Simulation summary

When neutral antisite Pt on the Ag sublattice (next to 4 Ag and 8 Pt) in Pt<sub>5</sub>Ag<sub>3</sub> (Cmmm, no. 65) (32 atoms per supercell) is calculated with r²SCAN, the mean radial displacement of the defect's first coordination shell (positive outward) is -0.018 Å and the greatest distance moved by any host atom is 0.045 Å. When Si-site Sb in NbNi<sub>9</sub>Si<sub>2</sub> (P4/mmm, no. 123) (on 1 of 8 sublattice sites) is calculated with r²SCAN, the N(E) within ~0.4 eV of E<sub>F</sub> is 0.534 states/eV per atom. When Nb<sub>2</sub>PdS<sub>4</sub> (P-1, no. 2) is calculated with r²SCAN, the N(E) within ~0.4 eV of E<sub>F</sub> is 0.491 states/eV per atom. When Al-site Si (site 4 of 4) in InAl<sub>2</sub>PAs<sub>2</sub> (P3m1, no. 156) (on 1 of 16 sublattice sites) is calculated with optB88-vdW (remark: doubtful: the moment doesn't fit the electron count, so bands are partly filled on this k-mesh), the cell spin magnetic moment is 0.555 Bohr magnetons and the maximum atom-resolved spin moment is 0.070 Bohr magnetons. We ran r²SCAN on the (110) surface of ErTl (Pm-3m) (5.3 Å film) and found that its net magnetic moment μ is 1.6 Bohr magnetons per atom. When Cu-site Au (4-fold site) in La<sub>2</sub>PdCu<sub>3</sub>As<sub>4</sub> (C222, no. 21) (on 1 of 9 sublattice sites) is calculated with OFR2, the N(E) within ~0.4 eV of E<sub>F</sub> is 0.334 states/eV per atom. We ran r2SCAN+SOC on CaP (P-62m) and found that its theoretical maximum gap around the Fermi energy is 0.610 eV and its theoretical energy separation between the highest filled and lowest empty states is 0.610 eV. We ran HSE on the (11-20) surface of BeZn2Te3 (P3m1) (6.3 Å film) and found that its surface energy σ is 0.3 J m⁻². We ran HSE on a sheet of Mn2CoO6 and found that its EA is 6.7 eV. We ran HSE06+D3(BJ) on Se-site Te (site 4 of 4) in W<sub>3</sub>MoSe<sub>8</sub> (P-6m2, no. 187) (on 1 of 24 sublattice sites) and found that its theoretical maximum gap around the Fermi energy is 1.295 eV and its theoretical energy separation between the highest filled and lowest empty states is 1.295 eV. When Sn-site Ge in MoRh<sub>6</sub>Sn (P4/mmm, no. 123) (on 1 of 4 sublattice sites) is calculated with BEEF-vdW, the N(E) within ~0.4 eV of E<sub>F</sub> is 0.742 states/eV per atom. When Sn-site Nb in copper zinc tin sulphide (Pmn2<sub>1</sub>, no. 31) (on 1 of 4 sublattice sites) is calculated with PBE0, the theoretical energy separation between the highest filled and lowest empty states is 1.763 eV, the cell spin magnetic moment is 1 Bohr magnetons and the maximum atom-resolved spin moment is 0.675 Bohr magnetons.